Computed values

[r2SCAN+rVV10] CuTl2S6 (C2/c, #15): field gradient Vzz (Tl) = -4.23 ×10²¹ V/m², field gradient's asymmetry (Tl) = 0.97, field gradient Vzz (Cu) = -4.15 ×10²¹ V/m², field gradient's asymmetry (Cu) = 0.23, quadrupole coupling size (Cu) = 22.1 MHz, highest NQR line (Cu) = 11.1 MHz
[r2SCAN+rVV10] C12H13N3O4S (P-1, #2): field gradient Vzz (S) = 19.2 ×10²¹ V/m², field gradient's asymmetry (S) = 0.99, quadrupole coupling size (S) = 32.2 MHz, highest NQR line (S) = 18.6 MHz
[DFT-r2SCAN] Ni2Sc2Y (P4/mbm, #127): field gradient Vzz (Ni) = -4.85 ×10²¹ V/m², field gradient's asymmetry (Ni) = 0.79, quadrupole coupling size (Ni) = 19.0 MHz, highest NQR line (Ni) = 10.4 MHz
[DFT-r2SCAN] Ga16Ir7Sc6 (Fm-3m, #225): field gradient Vzz (Sc) = 3.61 ×10²¹ V/m², field gradient's asymmetry (Sc) = 0.00, quadrupole coupling size (Sc) = 19.2 MHz, highest NQR line (Sc) = 4.12 MHz
[DFT-r2SCAN] RuLaGeF (P4/nmm, #129): field gradient Vzz (F) = -0.16 ×10²¹ V/m², field gradient's asymmetry (F) = 0.00
[r2SCAN+rVV10] BeCdSn2As4 (I-42m): field gradient Vzz (Sn) = -0.39 ×10²¹ V/m², field gradient's asymmetry (Sn) = 0.00, field gradient Vzz (As) = -18.0 ×10²¹ V/m², field gradient's asymmetry (As) = 0.62, quadrupole coupling size (As) = 135 MHz, highest NQR line (As) = 71.8 MHz
[DFT-r2SCAN] SrBiO3 (R-3c): field gradient Vzz (Sr) = 8.14 ×10²¹ V/m², field gradient's asymmetry (Sr) = 0.00, quadrupole coupling size (Sr) = 60.0 MHz, highest NQR line (Sr) = 10.0 MHz, field gradient Vzz (Bi) = 3.29 ×10²¹ V/m², field gradient's asymmetry (Bi) = 0.00
[DFT-r2SCAN] Ga2WTa2 (P4/mbm, #127): field gradient Vzz (Ga) = -2.50 ×10²¹ V/m², field gradient's asymmetry (Ga) = 0.32, quadrupole coupling size (Ga) = 10.3 MHz, highest NQR line (Ga) = 5.25 MHz